Calculated properties

hydroxylated monoclinic ZrO2(-111), with 4.5 bridging OH per nm², full inhibitor layer of pyridine (bound by pyridine → pyridine*), 1.33 nm² cell, 3.8 molecules per nm² / r2SCAN+rVV10 (remark: this layer may not form) / ⟨d(N–Zr)⟩ for bonds to the surface 2.50 Å / mean charge of a molecule's largest adsorbed fragment from Bader analysis 0.03 e / supercell dipole moment change from the uninhibited surface, positive when the positive end points to the vacuum 1.62 e Å